compound  system  functional  remark  ground-state intrinsic atomic orbital (IAO) charge on the nitrogen atom [e]
SiO₂ film on Si₃N₄  N atom (bonded to 1 H at 1.01 Å and 2 Si at 1.71 to 1.75 Å; 5.1 Å from the defect's centre; 2.9 Å into the amorphous Si3N4 from the other interface) at an N vacancy (charge 0; spin moment 1 μB; 5.8 Å into the amorphous Si3N4 from the interface) in a stack  HSE  one small model of the interface; atoms move off their sites; a lower structure may be missing  -1.03